{"compound": "hexagonal GaN", "system": "Pt in an interstitial position, charge 0, atom: N with 3 Ga at 1.87 to 1.96 Å and 1 Pt at 2.05 Å, 2.0 Å from the defect", "method": "HSE06 ΔSCF on r2SCAN geometries", "remark": "such values missed their lab check", "core-level N 1s binding-energy shift (relative to the perfect crystal) [eV]": -0.63}
{"compound": "amorphous Al₂O₃ with 7.2 OH groups/nm²", "system": "N atom (bonded to 2 C and Si, and to Al of the surface) of intact adsorbed SiMe2(NMe2)2, coverage 0.90 per nm²", "method": "PBEsol ΔSCF on r2SCAN+rVV10 geometries", "remark": "not checked against measurements; one small patch, and a learned potential made the glass; the surface is metastable, as it has a lower form", "core-level N 1s binding-energy shift (relative to N bonded to 2 C and Si in gaseous SiMe2(NMe2)2) [eV]": 1.31}
{"compound": "clean (110) surface of molybdenum", "system": "N atom (bonded to 2 C and Si, and to Mo of the surface) of intact adsorbed SiMe3(NEt2), coverage 0.89 per nm²", "method": "r2SCAN ΔSCF on r2SCAN+rVV10 geometries", "remark": "not checked against measurements", "core-level N 1s binding-energy shift (relative to N bonded to 2 C and Si in gaseous SiMe3(NEt2), after adding the adsorbate-free surface's work function) [eV]": 0.60, "initial-state part of the N 1s shift (relative to N bonded to 2 C and Si in gaseous SiMe3(NEt2), after adding the adsorbate-free surface's work function) [eV]": 2.93, "final-state (screening) part of the N 1s shift (relative to N bonded to 2 C and Si in gaseous SiMe3(NEt2), after adding the adsorbate-free surface's work function) [eV]": -2.33}
{"compound": "hydroxylated monoclinic HfO₂(1̄11) surface (2.3 terminal OH/nm², 2.3 bridging OH/nm²)", "system": "N atom (in C9H17HfN2; bonded to 2 C and Hf, and to Hf of the surface; one of 2 alike) of the adsorbed product of the step O-H* + HfCp(NMe2)3 → O-Hf(C5H5)(NMe2)2* + HNMe2, coverage 0.76 per nm²", "method": "r2SCAN ΔSCF on r2SCAN+rVV10 geometries", "remark": "not checked against measurements; the product may have lower forms", "core-level N 1s binding-energy shift (relative to N bonded to 2 C and Hf in gaseous HfCp(NMe2)3) [eV]": 0.08, "initial-state part of the N 1s shift (relative to N bonded to 2 C and Hf in gaseous HfCp(NMe2)3) [eV]": 1.15, "final-state (screening) part of the N 1s shift (relative to N bonded to 2 C and Hf in gaseous HfCp(NMe2)3) [eV]": -1.07}